Simulation summary

PdBi (space group P63/mmc) | r2SCAN + Boltzmann transport (remark: this method missed its lab check) | phonon-limited electrical resistivity along a at 373 K: 13.2 μΩ-cm | phonon-limited electrical resistivity along c at 373 K: 17.0 μΩ-cm | ρ_ph,avg at 373 K (average over directions): 14.3 μΩ-cm
amorphous Si3N4 with 4.3 NH2 and 4.3 NH per nm², reaction [CH3O3S]* + Ru(tmm)(CO)3 → [CH3O3S]Ru(tmm)(CO)2* + CO (Ru(tmm)(CO)3 = tricarbonyl(trimethylenemethane)ruthenium) at a full inhibitor layer of methanesulfonic acid (bound by MeSO3H + NH2* → CH3SO3* + NH3; 3.4 per nm²), 1.16 nm² cell | HSE06-D3(BJ)//r2SCAN+rVV10 (remark: not checked against measurements; an unconfirmed saddle; its edge-sharing tetrahedra may be unusually reactive; one patch of a glass that a learned potential made; the slab has a lower form) | transition-state level, with the zero of energy at the separated reactants: 1.28 eV | reaction barrier from the adsorbed state: 1.96 eV
amorphous GaZnO_x (Ga/Zn = 1/2), Ga atom (neighbours O at 1.85, 1.86 and 1.87 Å; nearest metal Zn at 2.56 Å; 2.63 Å from the defect) with the most spin in its sphere at an O vacancy holding one H (charge 0; as H on metal; the missing O was bonded to 1 Ga and 2 Zn; nearest metals Zn at 1.4 Å, Zn at 2.0 Å, Ga at 2.6 Å, Ga at 3.2 Å and Zn at 3.5 Å) | HSE06 on r2SCAN geometries (remark: a learned potential made the glass; this form is never the stable one in HSE06) | atomic s spin population ρ_s in the PAW sphere: 0.078 electrons | p contribution to the atom's net spin in its projector augmented-wave (PAW) sphere: 0.099 electrons | net spin of d character in the atom's projector augmented-wave sphere: 0.018 electrons
the reaction cyclo[C(CH2)CHCHCHCH]* → cyclo[C(CH)CHCHCHCH]* + H* on Si-terminated PtSi(011) (axes b < a < c) | rev-vdW-DF2 | d(C–H) at the transition state for the bond being cleaved: 1.79 Å | ν_imag of the transition state (magnitude, slab frozen): 895 cm⁻¹ | net adsorbate charge at the transition state from Bader analysis: -1.18 e | ZPE correction to the forward barrier: -0.22 eV
the reaction W((CH3)3CN)* → W* + (CH3)3CN* on W(110) | harmonic transition-state theory on r2SCAN+rVV10//rev-vdW-DF2 (remark: the same calculation in rev-vdW-DF2 missed its lab check on barriers; a bond is so stretched that an adsorbate may be little more than its pieces; a ligand is bound by another atom than usual; the saddle has no imaginary mode on a rigid slab; the path may not begin at the reactant's pose) | log10 of the forward rate constant in s⁻¹ at 200 °C: 3.9 | log10 of the forward rate constant in s⁻¹ at 300 °C: 5.4 | log10 of the forward rate constant in s⁻¹ at 400 °C: 6.4
otherwise H-terminated Si(001)-(2×1), reaction AsH2* + H* → AsH* + H2(g) (elimination from an adsorbed fragment; the group's H leaves with the other site's H) at neighbouring atoms of two dimers in one row (Si-AsH2 and Si-H), 2.36 nm² cell | rev-vdW-DF2//r2SCAN+rVV10 (remark: not checked against measurements; the path's product lies well above the lowest) | ΔE_rxn (adsorbed products, before desorption): 1.98 eV
amorphous multicomponent oxide with In, Ga and Zn cations in a mole ratio of 3:1:2, Zn atom (bonded to 4 O at 1.86 to 2.05 Å), defect-free, quenched sample 3 | r2SCAN (remark: such values missed their lab check; a learned potential made the glass) | QCC C_Q for Zn-67: -26.3 MHz | electric-field-gradient (EFG) asymmetry η: 0.83
bare Pt(111), Ru atom (in C10H9Ru; bonded to 10 C, and to Pt of the surface) of the adsorbed product of the step RuCp2 → C10H9Ru* + H* (RuCp2 dissociates at a C-H bond of a ring), coverage 0.94 per nm² | r2SCAN+rVV10 (remark: the program warned about the relaxation's electronic state; the product may have lower forms) | d_min(Ru–C): 2.15 Å | longest Ru–C bond length: 2.32 Å | bond length between adsorbate Ru and surface Pt: 3.03 Å | Δz above the uppermost heavy atom of the adsorbate-free surface: 3.2 Å